DFT results

compound, symmetry, case, method, remark, lowest principal value of the saddle's elastic dipole less the ground state's orientation average (positive if it expands the crystal) [eV], middle principal value of the saddle's elastic dipole less the ground state's orientation average (positive if it expands the crystal) [eV], highest principal value of the saddle's elastic dipole less the ground state's orientation average (positive if it expands the crystal) [eV]
diamond-cubic Ge, Fd-3m, "interstitial antimony (Sb_i) diffusion, path: the lowest for long-range travel, charge +1", HSE06, a rival form or path lies close; the same calculation in r2SCAN missed its lab check, -5.1, -1.9, 11.7
zinc-blende Si0.5Ge0.5, -, "interstitial potassium (K_i) diffusion, an ordered alloy, path: the lowest for long-range travel, charge +1", r2SCAN, a rival form or path lies close; not checked against measurements, -11.6, 8.5, 8.5
orthorhombic HfO2, Pca21, "interstitial nitrogen (N_i) diffusion, path: the lowest for long-range travel along one line, charge -3", HSE06, depends on the cell's size; a rival form or path lies close; not checked against measurements, -9.6, -8.0, 6.4
cubic Al, Fm-3m, "vacancy-mediated zirconium diffusion on the aluminum sublattice, path: the lowest for long-range travel", PBEsol, this method missed its lab check, -4.7, -2.7, 5.9
4H-SiC, P63mc, "Ge migration by the vacancy mechanism, path: the lowest for long-range travel, on Si's site, paired with a vacancy of Si, charge 0", r2SCAN, a rival form or path lies close; the pair may not be bound; the supercell may bias an open shell's anisotropy; not checked against measurements, 4.9, 8.5, 31.0
alpha-Al2O3, R-3c, "H migration by the interstitial mechanism, path: the lowest for long-range travel, charge +1", HSE06, not checked against measurements, -3.9, -1.6, 7.8
cubic Nb, Im-3m, "vacancy-mediated copper diffusion on the niobium sublattice, path: the lowest for long-range travel", r2SCAN, an unconfirmed saddle; the same calculation in PBEsol missed its lab check, -2.7, 4.8, 4.8
α-quartz SiO2, -, "interstitial magnesium (Mg_i) diffusion, path: the lowest for long-range travel along one line, charge +2", PBEsol, not checked against measurements, -2.0, 1.1, 2.0
rutile SnO2, -, "interstitial indium (In_i) diffusion, path: the lowest for long-range travel along one line, charge +3", PBEsol, a rival form or path lies close; not checked against measurements, -0.8, 0.5, 0.5
monoclinic ZrO2, P21/c, "interstitial tin (Sn_i) diffusion, path: the lowest for long-range travel along one line, charge +4", HSE06, not checked against measurements, -0.3, 4.1, 17.2
MgO, Fm-3m, "Na migration by the interstitial mechanism, path: the lowest for long-range travel, charge +1", HSE06, a rival form or path lies close; not checked against measurements, -16.0, 9.4, 13.0
β-Ga2O3, C2/m, "Zn migration by the interstitial mechanism, path: the lowest for long-range travel along one line, charge +2", r2SCAN, a rival form or path lies close; an unconfirmed saddle; not checked against measurements, -14.5, -2.6, 4.5